According to optPBE-vdW, AuCu5Ga2 (I4/mmm, tetragonal) has a density of states within about 0.4 eV of the Fermi energy of 0.300 states/eV per atom. At the r2SCAN+rVV10 level, a neutral Nb monovacancy (6-fold site) in LiBa5Nb4O15 (R-3m, rhombohedral) (25-atom cell) shows a density of states within about 0.4 eV of the Fermi energy of 0.940 states/eV per atom. According to HSE06, In4Ga3Te6Se (P-1, triclinic) has a density of states within about 0.4 eV of the Fermi energy of 0.393 states/eV per atom. According to vdW-DF3-opt2, TaTi3Si2Ge2 (Pmm2, orthorhombic) has a density of states within about 0.4 eV of the Fermi energy of 0.578 states/eV per atom.